Simulation summary

At the HSE06 level, Ti_Si with additional H near the interface of HfO2/SiO2 on strained Si0.75Ge0.25(001) (strained to Si) (depth 3.2 Å in Si0.75Ge0.25 from interface 1, upper Si0.75Ge0.25(001)/SiO2 interface) (remark: one site in one model; the passivant doesn't stay bonded at the defect; includes a wider rearrangement of the stack; not checked against measurements) shows an energy gained by binding H, relative to interstitial H 6.6 Å into Si0.75Ge0.25, for EF at the Si0.75Ge0.25 valence-band edge of 1.23 eV.